InGaZnO<sub>4</sub> (amorphous), O atom (neighbours Zn at 1.85 Å (which has 3 O), Ga at 1.92 Å (4 O), Zn at 2.14 Å (4 O), In at 2.41 Å (6 O); 1.92 Å from the defect) at an O vacancy (charge +2; the missing O was bonded to 1 Ga and 2 Zn; nearest metals Zn at 2.0 Å, Zn at 2.0 Å, Ga at 2.6 Å, Ga at 2.9 Å and In at 3.7 Å) by r²SCAN ΔSCF (remark: not checked against measurements; a learned potential made the glass; includes a lasting rearrangement of the glass; without the cell's charged background, about 0.2 eV higher per unit of positive charge) → XPS chemical shift ΔE<sub>b</sub> of the O 1s level relative to its mean in the defect-free film 0.25 eV